Tl on Ge(110); r²SCAN with HSE06 band edges; n-type Schottky barrier height: 0.567 eV; p-type Schottky barrier height: 0.0851 eV
tetragonal Ti<sub>2</sub>N(210)/tetragonal PrOI(001) interface; r²SCAN+rVV10 with HSE06 band edges (remark: this method failed a lab check: a barrier's change between two metals on one substrate; 4f levels left out); n-type Schottky barrier height: 0.893 eV; p-type Schottky barrier height: 3.43 eV
cubic Na(110)/orthorhombic Rh<sub>2</sub>O<sub>3</sub>(001) interface; r²SCAN+rVV10 with HSE06 band edges (remark: this method failed a lab check: a barrier's change between two metals on one substrate); n-type Schottky barrier height: 0.865 eV; p-type Schottky barrier height: 1.70 eV
cubic Au(111)/rhombohedral NaNO<sub>3</sub>(10-14) interface, fit 2; r²SCAN+rVV10 with HSE06 band edges (remark: this method failed a lab check: a barrier's change between two metals on one substrate); n-type Schottky barrier height: 1.89 eV; p-type Schottky barrier height: 3.24 eV
cubic Cu(111)/tetragonal BaZrN<sub>2</sub>(001) interface, fit 2; r²SCAN+rVV10 with HSE06 band edges (remark: this method failed a lab check: a barrier's change between two metals on one substrate); n-type Schottky barrier height: 1.65 eV; p-type Schottky barrier height: 0.335 eV
cubic Rh(110)/orthorhombic YAlO<sub>3</sub>(001) interface; r²SCAN+rVV10 with HSE06 band edges (remark: this method failed a lab check: a barrier's change between two metals on one substrate); n-type Schottky barrier height: 4.42 eV; p-type Schottky barrier height: 2.94 eV
hexagonal WB<sub>2</sub>(0001)/orthorhombic Sr<sub>3</sub>Sn<sub>2</sub>O<sub>7</sub>(001) interface; r²SCAN+rVV10 with HSE06 band edges (remark: this method failed a lab check: a barrier's change between two metals on one substrate); n-type Schottky barrier height: 0.347 eV; p-type Schottky barrier height: 3.78 eV
tetragonal MnAl(201)/cubic Na<sub>2</sub>Se(110) interface; r²SCAN+rVV10 with HSE06 band edges (remark: this method failed a lab check: a barrier's change between two metals on one substrate); n-type Schottky barrier height: 0.125 eV; p-type Schottky barrier height: 2.82 eV
C49-TiSi2 on Si(001), with segregated Ge; r²SCAN with HSE06 band edges (remark: this method failed a lab check: a barrier's change on adding atoms); n-type Schottky barrier height: 0.547 eV; p-type Schottky barrier height: 0.572 eV
Fm-3m Al(111) on P-1 Bi4O7(100), fit 2; r²SCAN+rVV10 with HSE06 band edges (remark: this method failed a lab check: a barrier's change between two metals on one substrate); n-type Schottky barrier height: 1.15 eV; p-type Schottky barrier height: 0.942 eV
orthorhombic CuSe<sub>2</sub>(101)/trigonal CuScS<sub>2</sub>(11-20) interface; r²SCAN+rVV10 with HSE06 band edges (remark: this method failed a lab check: a barrier's change between two metals on one substrate); n-type Schottky barrier height: 1.36 eV; p-type Schottky barrier height: 0.489 eV
ML MoSe<sub>2</sub> in contact with ZrN(100); r²SCAN+rVV10 with HSE06 band edges (remark: this method failed a lab check: a barrier's change between two contacts, against spectra); n-type Schottky barrier height: 0.285 eV; p-type Schottky barrier height: 1.52 eV
ML WS<sub>2</sub> in contact with graphite; r²SCAN+rVV10 with HSE06 band edges (remark: this method failed a lab check: a barrier's change between two contacts, against spectra); n-type Schottky barrier height: 0.718 eV; p-type Schottky barrier height: 1.35 eV
hexagonal Co(10-11)/orthorhombic Si<sub>2</sub>CN<sub>4</sub>(100) interface; r²SCAN+rVV10 with HSE06 band edges (remark: this method failed a lab check: a barrier's change between two metals on one substrate); n-type Schottky barrier height: 3.23 eV; p-type Schottky barrier height: 2.53 eV
TiN(001) on ZnO(10−10) (wurtzite structure); r²SCAN+rVV10 with HSE06 band edges; n-type Schottky barrier height: -0.588 eV
cubic FeCo(110)/rhombohedral NaHF<sub>2</sub>(01-12) interface; r²SCAN+rVV10 with HSE06 band edges (remark: this method failed a lab check: a barrier's change between two metals on one substrate); n-type Schottky barrier height: 2.80 eV; p-type Schottky barrier height: 6.61 eV